Calculated properties

Within r²SCAN with a full core hole, an O atom (neighbours Ga at 1.84 Å (which has 4 O), Ga at 1.93 Å (6 O), Ga at 1.93 Å (5 O); 3.26 Å from the defect) at an O vacancy (charge 0; the missing O was bonded to 1 In and 3 Ga; nearest metals Ga at 1.3 Å, In at 2.2 Å, Ga at 2.4 Å, Ga at 3.0 Å and In at 3.5 Å) in indium gallium oxide (amorphous, 1 In per 5 Ga) (1 eV broadening, energy scale calibrated to ZnO's measured peak) (remark: such values missed their lab check; a learned potential made the glass) is found to have an oxygen K-edge XAS onset (0.25 Mb cross-section threshold) of 532.63 eV, a center of gravity of the O K-edge absorption from 528 to 548 eV of 538.96 eV, a X-ray absorption peak energy Ep (O K edge, 1st of 3 peaks) of 535.0 eV, a position of the 2nd of 3 oxygen K-edge absorption peaks of 536.6 eV and an O K-edge absorption peak energy (3rd of 3 peaks) of 542.2 eV.
Within HSE06, W on Hf's site next to a vacancy of O in monoclinic HfO2 (space group P21/c) (charge -1, spin 3/2, on the O site with 3 Hf at a mean 2.08 Å, about C1 symmetry, nucleus: Hf with 6 O at 2.04 to 2.25 Å, 2.95 Å from the atom with the most spin) is found to have a local spin population from Voronoi analysis of 0.049 electrons, a l = 0 projected spin population in the atom's PAW sphere of -0.001 electrons, a p-projected spin magnetization within the atom's PAW sphere of 0.001 electrons and an integrated d spin density inside the atomic PAW sphere of 0.041 electrons.
Within rev-vdW-DF2, the reaction AlH3(N(CH3)3)* → AlH3* + N(CH3)3* on Al-terminated θ-CuAl2(001) precovered with 1.1 iPr-amd per nm² (1.83 nm² cell, iPr-amd: N,N'-diisopropylacetamidinate) (remark: this method missed its lab check on clean surfaces' barriers) is found to have an intrinsic activation energy of the surface step, from the adsorbed reactant of 0.71 eV and an apparent activation energy relative to the gas-phase reactant of -0.72 eV.
Within detailed balance with unit sticking on r²SCAN+rVV10//rev-vdW-DF2, Rh(100) with adsorbed BCl3 (remark: the same calculation in rev-vdW-DF2 missed its lab check on binding energies) is found to have a log10 of the rate constant for desorption in s⁻¹ at 200 °C of -4.5, a log10 of the rate constant for desorption in s⁻¹ at 300 °C of -0.9 and a log10 of the rate constant for desorption in s⁻¹ at 400 °C of 1.6.
Within r2SCAN, W on Mg's site in MgZnO2 (space group Pmc21) (an ordered alloy) is found to have a closest tungsten–oxygen distance, charge state +3 of 1.86 angstrom, a displacement of W from the lattice site in charge state +3 of 0.16 angstrom, a closest tungsten–oxygen distance, charge state +2 of 1.94 angstrom, a displacement of W from the lattice site in charge state +2 of 0.33 angstrom, a closest tungsten–oxygen distance, charge state +1 of 1.94 angstrom and a displacement of W from the lattice site in charge state +1 of 0.34 angstrom.
Al on In's site next to N on O's site in bixbyite In2O3 (space group Ia-3) (charge 0, C1 symmetry, local vibrational mode: the highest of 3) was studied in RPBE at r²SCAN's lattice (remark: its lab check passed, but had no case like this; may lie within the host's longitudinal optical band), where its mode frequency (harmonic) equals 637 cm⁻¹.
a single Cu adatom at a B step (with a triangular microfacet) of Ag(111) was studied in transition-state theory on r²SCAN+rVV10 (remark: this method missed its lab check on barriers), where its per-path rate constant for hopping along the foot of the step at 25 °C equals 1.2e+07 s⁻¹, its per-path rate constant for hopping along the foot of the step at 100 °C equals 1.4e+08 s⁻¹, its per-path rate constant for hopping along the foot of the step at 250 °C equals 2.2e+09 s⁻¹ and its per-path rate constant for hopping along the foot of the step at 400 °C equals 1e+10 s⁻¹.
An ordered monolayer of the thiol C6H5F9S (R-SH → RS* + ½ H2, R = 1H,1H,2H,2H-perfluorohexyl) on clean Au(111) (2.75 molecules per nm², 1 per cell) was studied in BEEF-vdW on rev-vdW-DF2 geometries (remark: this kind of calculation missed its lab check; without the metal adatoms that real thiolates bind; such changes were mostly too negative; without the herringbone reconstruction), where its change in work function after coating (Δφ) equals -0.13 eV.
Within RPBE//rev-vdW-DF2, the dissociation step O2(a) → 2 O(a) over Ir(211) with a Cp ligand density of 1.6 nm⁻² (1.82 nm² cell) (remark: not checked against measurements) is found to have a reaction energy at infinite separation of the adsorbed species of -2.51 eV.
Within r²SCAN ΔSCF, an O atom (neighbours In at 2.14 Å (which has 5 O), In at 2.18 Å (6 O), In at 2.18 Å (6 O), In at 2.37 Å (6 O); 3.35 Å from the defect) at an O vacancy (charge +2; the missing O was bonded to 2 In and 1 Zn; nearest metals Zn at 2.1 Å, In at 2.5 Å, In at 2.5 Å, Zn at 2.6 Å and In at 3.4 Å) in indium zinc oxide (amorphous, 5 In per 1 Zn) (remark: not checked against measurements; a learned potential made the glass; without the cell's charged background, about 0.2 eV higher per unit of positive charge) is found to have an O 1s core-level shift (CLS) from the mean O binding energy in the pristine film of -0.15 eV.
One NO molecule in non-crystalline SiO2 of normal mass density from a bond-switching simulation (at one cell's bottleneck, in a ring of 7 Si and 7 O atoms, centred 2.33 Å from the nearest atom of the undisturbed glass, closest contact N to O 2.56 Å) was studied in rev-vdW-DF2 on r²SCAN+rVV10 geometries (remark: not checked against measurements; the glass is a bond-switching model; the search can miss sites where the gas takes an electron or reacts), where its bottleneck energy of the easiest permeation path through the glass, relative to the permeant in vacuum equals 0.53 eV and its diffusion barrier (highest point on the lowest-barrier path through the glass, relative to the lowest-energy site) equals 0.79 eV.
The etch step (*Ge)3GeH + MeOH(g) → (*Ge)3Ge(OCH3) + H2(g) (MeOH replacing H) on H-Ge(111) surface with each top Ge atom singly terminated (1.25 nm² cell) was studied in r²SCAN+rVV10 (remark: its k-points omit Γ, so the gap may be too wide), where its slab HOMO energy vs. vacuum before the reaction step equals -4.69 eV, its pre-reaction lowest unoccupied energy level of the slab with respect to vacuum equals -3.20 eV and its E_HOMO − E_vac of the slab (after the step, any gaseous product desorbed) equals -4.67 eV.
An O atom (bonded to 4 Zn at 1.96 to 2.03 Å) (the 2nd highest in coupling of 3 such) in gallium zinc oxide (amorphous, 1 Ga per 5 Zn) (defect-free, quenched sample 7) was studied in r2SCAN (remark: such values missed their lab check; a learned potential made the glass), where its C_Q (e²qQ/h) of ¹⁷O equals -2.32 MHz and its quadrupolar asymmetry equals 0.75.
one H atom on free-standing monolayer h-BN with a single B vacancy whose 3 rim atoms are replaced by O (where it lands) was studied in r²SCAN+rVV10, where its perpendicular distance to the sheet mid-plane equals 2.31 angstrom, its net Bader charge of hydrogen equals 0.01 e, its site-projected magnetic moment of H inside its PAW sphere equals 0.38 μ_B, its shortest distance between the guest H and the O atoms of the sheet equals 2.75 angstrom, its maximum displacement d_max of any atom in the sheet equals 0.02 angstrom and its total magnetic moment equals 1 μ_B.
the vapor-phase ligand metathesis of WHBr4 with AlH3 giving WH2Br3 and AlH2Br was studied in collision theory for hard spheres 5 Å across (remark: not checked against measurements; no saddle was found, and the real rate may be far lower; the pair may be trapped as a complex), where its log10 of an upper limit on the rate constant (cm³ molecule⁻¹ s⁻¹) at 100 °C in the high-pressure limit equals -9.4, its log10 of an upper limit on the rate constant (cm³ molecule⁻¹ s⁻¹) at 200 °C in the high-pressure limit equals -9.3, its log10 of an upper limit on the rate constant (cm³ molecule⁻¹ s⁻¹) at 300 °C in the high-pressure limit equals -9.3 and its log10 of an upper limit on the rate constant (cm³ molecule⁻¹ s⁻¹) at 400 °C in the high-pressure limit equals -9.3.
Within r2SCAN, vacancy-mediated migration of Sn in tungsten carbide (space group P-6m2) (on C's site, paired with a vacancy of C) (remark: not checked against measurements) is found to have a solute–vacancy binding energy (positive = attractive) of 0.45 eV.